DFT results

[r²SCAN] SrCaHf2O6 (space group I-42m, tetragonal): electron effective mass m* = 0.82 m_e
[GGA-PBEsol] Cs4TiSnCl12 (space group P4/mmm, tetragonal): electron effective mass m* = 3.26 m_e